First-principles data

- Ga2AlP2As (space group I4/mmm), lattice fixed to that of In2AlP2As: N12-SX computed energy gap 0.0 eV
- CoAg3Au3In5 (space group P3m1): HSE06 magnetic moment 0.2 μB/atom
- Au2CuIn (space group I-4m2): r²SCAN-L DOS near E_F (about ±0.2 eV) 0.293 states/eV per atom, Fermi velocity averaged over the Fermi surface 10.74 10⁵ m/s
- NbW3Se5Te3 (space group P3m1), -1.5% uniaxial strain along [0001]: rVV10 DOS near E_F (about ±0.4 eV) 0.276 states/eV per atom, E(ε) − E(0) 0.939 meV atom⁻¹, axial stress under uniaxial loading (tensile positive) -0.915 GPa
- Y3Ga3In2N8 (space group P2/m): LDA computed lowest direct bandgap 1.357 eV
- C10H8N2 (space group P21/c), at 1.5 gigapascals: HSE06+D3 computed lowest direct bandgap 4.035 eV
- MgZrNi4 (space group F-43m): BEEF-vdW ΔE_f -0.4 eV/atom
- Zr5TiGa2C2 (space group Amm2): HSE06 V/N 17 Å³/atom
- NaAlSiSe4 (space group I-4): HSE06 computed lowest direct bandgap 3.855 eV, m_h* (harmonic average over directions) 1.229 m_0
- Ti5Cr3C2N2 (space group C2): PBEsol magnetic moment 0.1 μB/atom
- SiGe5O12 (space group Cm), at 3 gigapascals: r2SCAN lattice constant a 11.89 Å, cell parameter along the b axis 9.303 Å, c 4.694 Å, crystal density 4.053 g/cm³, average nearest-neighbor distance 1.692 Å, minimum first-shell coordination distance d_min of O 1.599 Å
- VGe2 (space group Fddd): PET-OMAD-S (machine-learned potential) bulk modulus B 141 GPa
- Pb4Hg2SeTe5 (space group Cm): HSE06 computed energy gap 1.0 eV
- CuGeSiP3 (space group Cm), -2.25% isotropic strain within the (100) plane: PBEsol DOS near E_F (about ±0.4 eV) 0.196 states/eV per atom, E(ε) − E(0) 10.49 meV atom⁻¹, mean in-plane stress (negative in compression) -4.160 GPa
- Ir2ZnGa (space group Fm-3m): PET-MAD-S 1.6 (machine-learned potential) bulk modulus B 222 GPa
- vanadium disilicide (space group I4/mmm): PBEsol computed energy gap 0.0 eV [measured: VSi2 (P6222): band gap = 0 eV (a metal, no gap)]
- Co2PtAl4 (space group C2/m), R-3m order with 100% unlike pairs: PBEsol DOS near E_F (about ±0.4 eV) 0.411 states/eV per atom
- BaAgPO4 (space group I-4): PBEsol V/N 18 Å³/atom
- PdS2Cl6 (space group P-1): r²SCAN+rVV10 (remark: doubtful: it includes the strain energy of another functional's geometry) ΔE_f -0.5 eV/atom
- VCrPt6 (space group P4/mmm): WC magnetic moment 0.5 μB/atom
- TiZnBi (space group I4/mmm): vdW-DF-cx (remark: doubtful: it includes the strain energy of another functional's geometry) ΔE_f -0.2 eV/atom
- Mg2Mn2S3Se (space group Cm), under uniaxial strain of +1% in the [001] direction: TASK magnetic moment 0.0 μB/atom
- C12H8O4S4 (space group C2221), -1.2% isotropic strain within the (001) plane: sX-LDA computed lowest direct bandgap 2.050 eV
- MnPtAg2 (space group P4/mmm), at 2.5 gigapascals: r2SCAN DOS near E_F (about ±0.2 eV) 0.267 states/eV per atom, Fermi velocity averaged over the Fermi surface 7.196 10⁵ m/s, spin polarisation in the vicinity of the Fermi level -14.36 %, maximum local spin moment 4.405 μ_B